| Formula | Symmetry | Case | Method | Calculated band gap [eV] | experiment |
|---|---|---|---|---|---|
| NiPtF6 | No. 148 | (10-10) in-plane biaxial strain of -1.5% | HSE06 | 4.4 | - |
| CaHg4S3Te2 | R3m | - | LDA | 0.0 | - |
| Ba2SrH3O3Br3 | R3 | +2% uniaxial strain along [11-20] | PBEsol | 4.1 | - |
| NbNi2 | P6/mmm | at 12 GPa | PBEsol | 0.0 | - |
| Pt3Au2Cu | No. 164 | - | HSE06 | 0.0 | - |
| TaNb2N3 | No. 190 | - | HISS | 0.0 | - |
| SrO2 | No. 71 | at a pressure of 10 GPa | HSE06 | 4.5 | - |
| CaPd2Sn | No. 166 | +4.5% uniaxial deformation along [1-100], cell otherwise fixed | HSE06 | 0.0 | - |
| Li2ClBr | I-42d | - | vdW-DF-cx | 5.3 | - |
| BaMo2O4 | No. 141 | using the CaMo2O4 cell parameters | WC | 0.0 | - |
| MoPdGa | No. 187 | - | HSE06 | 0.0 | - |
| IrCu7 | No. 225 | - | HSE06 | 0.0 | - |
| LaCuOTe | P4/nmm | - | DD-RSH-CAM+SOC | 2.4 | band gap 2.4 eV (indirect) |
| Mg3Au2Cu | No. 65 | using the Mg3Ir2Cu cell parameters | AM05 | 0.0 | - |
| BaCo2Sn2 | No. 139 | using the BaIr2Sn2 cell parameters | PBEsol+DMFT | 0.0 | - |
| Ga3AlSb2As2 | No. 25 | - | HSE06 | 0.8 | - |